First-principles data

We ran MS1 on CsRbSe (F-43m, #216) and found that its volume per atom is 48.3 Å³ per atom.

We ran r²SCAN on Pd3Rh (Pm-3m, #221) (fixed Pd3Ag cell) and found that its near-Fermi-level density of states (DOS, window half-width ≈ 0.2 eV) is 1.899 states/eV per atom, its direction-averaged ω_p is 7.041 eV and its product of resistivity and electron mean free path, averaged over directions is 4.542 10⁻¹⁶ Ω m².